First-principles data

r2SCAN meta-GGA predicts that an atomically thin sheet of CdI<sub>2</sub> (cadmium iodide) (+1% biaxial strain in its plane) has a calculated energy band gap of 2.96 eV.
GFN1-xTB (tight binding) predicts that WMo3S4Se4 [Cm] (+1.5% uniaxial strain along [001]) has a calculated energy band gap of 1.28 eV.
GGA-PBEsol predicts that WC-type NbN [P-6m2] (-1.5% biaxial strain in the (0001) plane) has a density of states N(E) averaged over approximately E<sub>F</sub> ± 0.2 eV of 0.110 states/eV per atom, a total energy per atom referenced to zero strain of 12.48 meV per atom and a direction-averaged in-plane stress σ<sub>ip</sub> (positive for tension) of -12.33 GPa.
HSE06@PBE gives an atomically thin sheet of ordered Bi<sub>2</sub>Se<sub>1.5</sub>S<sub>1.5</sub> a calculated energy band gap of 1.55 eV.
AM05 predicts that Be (beryllium) [P6<sub>3</sub>/mmc, no. 194] (+1.6% biaxial strain in the (0001) plane) has a density of states N(E) averaged over approximately E<sub>F</sub> ± 0.2 eV of 0.068 states/eV per atom and a direction-averaged in-plane stress σ<sub>ip</sub> (positive for tension) of 5.719 GPa.
DFT-LDA predicts that BaFeO3 [Pm-3m] (+0.75% shear strain between [001] and [110]) has a density of states N(E) averaged over approximately E<sub>F</sub> ± 0.2 eV of 0.243 states/eV per atom, a spin polarization near the Fermi level of -28.71 %, a largest atomic spin magnetic moment of 2.694 μB, a total energy per atom referenced to zero strain of 0.264 meV per atom and a σ<sub>shear</sub> of 0.971 GPa.
GGA-PBEsol predicts that PdNi [Pm-3m] has a heat of formation of 0.09 eV per atom.
MACE-MPA-0 (machine-learned potential) gives InCuB<sub>2</sub>C<sub>2</sub> [P-3m1, no. 164] (at 3 GPa) (remark: doubtful: it relaxed to a cell whose proportions differ from the given one's by over 8%) a V/N of 11.2 Å³ per atom.
PET-MAD-S 1.6 (machine-learned potential) gives RuTiC [P-62m, no. 189] a Hill-averaged shear modulus G<sub>H</sub> of 135.6 GPa, a Young's modulus (Voigt–Reuss–Hill average) of 347.4 GPa, a second-order elastic constant C<sub>11</sub> of 472.8 GPa, a second-order elastic constant C<sub>12</sub> of 214.2 GPa, a second-order elastic constant C<sub>13</sub> of 159.5 GPa and a second-order elastic constant C<sub>33</sub> of 392.7 GPa.
PET-OMAD-S+D3(BJ) (machine-learned potential) predicts that AlGa<sub>3</sub>P<sub>3</sub>Sb [P3m1, no. 156] (-1.5% biaxial strain in the (10-10) plane) has a total energy per atom referenced to zero strain of 4.203 meV per atom and a direction-averaged in-plane stress σ<sub>ip</sub> (positive for tension) of -2.103 GPa.
PET-OMAD-S (machine-learned potential) gives Al<sub>2</sub>Zn [P-3m1, no. 164] (-3% biaxial strain in the (0001) plane) a V/N of 15.1 Å³ per atom.
MACE-MPA-0 (machine-learned potential) gives PdCo [Cmmm, no. 65] (+1% uniaxial strain along [001]) a V/N of 13.4 Å³ per atom.